At the HSE06+D3 level, a two-dimensional structure of TeSe2 [R-3m, no. 166] (thickness of 3 layers) shows a ⟨d_NN⟩ of 2.789 Å, a vertical height h between the lowest and highest atoms of 16.09 Å and an average layer-to-layer distance of 6.407 Å. According to DFT (PBEsol), a film with its surfaces parallel to the (110) planes of ZnCuTi4 (approximately 10 Å thick, with Au on the outermost Cu sites) has a ⟨d_NN⟩ of 2.689 Å, a vertical height h between the lowest and highest atoms of 8.194 Å and a distance from a substituted site to the nearest host atom in the film of 2.674 Å. According to DFT (r2SCAN), the (010) AlGaZn2La surface [Imm2, no. 44] (thickness t = 10.5 Å) has a ⟨d_NN⟩ of 2.675 Å, a distance between the top and bottom atomic planes of the slab of 8.692 Å and a minimum nearest-neighbour distance of 2.490 Å. According to DFT (r2SCAN), the (100) AlZn2Mg2 surface [P4/mbm, no. 127] (thickness t = 6.6 Å) has a ⟨d_NN⟩ of 2.595 Å, a distance between the top and bottom atomic planes of the slab of 5.164 Å and a minimum nearest-neighbour distance of 2.488 Å. At the hybrid DFT (HSE06) level, the (010) Zn3CdS4 surface [Cm, no. 8] (thickness t = 9.6 Å) shows a ⟨d_NN⟩ of 2.329 Å, a distance between the top and bottom atomic planes of the slab of 8.332 Å and a minimum nearest-neighbour distance of 2.252 Å. According to hybrid DFT (HSE06), the (100) SnCd2SiAs4 surface [I-4, no. 82] (thickness t = 12.0 Å) has a ⟨d_NN⟩ of 2.479 Å, a distance between the top and bottom atomic planes of the slab of 12.00 Å and a minimum nearest-neighbour distance of 2.348 Å. At the DFT (r2SCAN) level, the (001) surface of TiNb2Mo6 [P-1] (15.1 Å film) shows a ⟨d_NN⟩ of 2.658 Å, a distance between the top and bottom atomic planes of the slab of 14.05 Å and a minimum nearest-neighbour distance of 2.592 Å. At the r2SCAN+D3(BJ) level, a two-dimensional structure of ReWTaS6 [Cm, no. 8] (1-layer) shows a ⟨d_NN⟩ of 2.400 Å, a vertical height h between the lowest and highest atoms of 3.176 Å, a lattice parameter a of 3.194 Å and a b of 16.56 Å. According to DFT (r2SCAN), the (010) AlGa3As2Sb2 surface [Cm, no. 8] (thickness t = 8.4 Å) has a ⟨d_NN⟩ of 2.494 Å, a distance between the top and bottom atomic planes of the slab of 7.211 Å and a minimum nearest-neighbour distance of 2.428 Å. According to r2SCAN+rVV10, a two-dimensional structure of PtCoSe4 [P2/m, no. 10] (1-layer) has a ⟨d_NN⟩ of 2.393 Å, a vertical height h between the lowest and highest atoms of 2.762 Å, a lattice parameter a of 3.480 Å and a b of 6.088 Å. According to DFT (r2SCAN), the (100) Cu5Ni4 surface [I4/mmm, no. 139] (thickness t = 11.2 Å) has a ⟨d_NN⟩ of 2.420 Å, a distance between the top and bottom atomic planes of the slab of 9.853 Å and a minimum nearest-neighbour distance of 2.303 Å. At the DFT (r2SCAN) level, the (101) Sn3La4Sr2O2 surface [I4/mmm, no. 139] (thickness t = 4.8 Å) shows a ⟨d_NN⟩ of 2.666 Å, a distance between the top and bottom atomic planes of the slab of 3.734 Å and a minimum nearest-neighbour distance of 2.287 Å. At the DFT (r2SCAN) level, the (11-20) CuAgSr surface [P-6m2, no. 187] (thickness t = 11.2 Å) shows a ⟨d_NN⟩ of 2.790 Å, a distance between the top and bottom atomic planes of the slab of 9.015 Å and a minimum nearest-neighbour distance of 2.552 Å. According to hybrid DFT (HSE06), the (001) In2Ba2O5 surface [C2/m, no. 12] (thickness t = 17.8 Å) has a ⟨d_NN⟩ of 2.168 Å, a distance between the top and bottom atomic planes of the slab of 17.05 Å and a minimum nearest-neighbour distance of 1.978 Å. At the DFT (r2SCAN) level, the (100) Al4GaN2P3 surface [I-4m2, no. 119] (thickness t = 5.4 Å) shows a ⟨d_NN⟩ of 2.055 Å, a distance between the top and bottom atomic planes of the slab of 4.267 Å and a minimum nearest-neighbour distance of 1.876 Å. At the DFT (r2SCAN) level, the (100) surface of MnCoZn2 [I4/mmm] (7.3 Å film) shows a ⟨d_NN⟩ of 2.548 Å, a distance between the top and bottom atomic planes of the slab of 5.595 Å and a minimum nearest-neighbour distance of 2.537 Å.